zinc monosulfide in Pa$\bar{3}$ was studied in r2SCAN+rVV10, where its magnetic moment equals 0.0 μB/atom.

Pd3Zn23 in P-6 was studied in r2SCAN meta-GGA, where its magnetic moment equals 0.0 μB/atom.

Within HSE06 hybrid DFT, MgNi$_{2}$O$_{4}$ in I4$_{1}$/amd (remark: the magnetic order is undecided) is found to have a magnetic moment of 0.3 μB/atom.

MnO$_{2}$Zn in I$\bar{4}$2d was studied in HSE06 hybrid DFT, where its magnetic moment equals 0.0 μB/atom.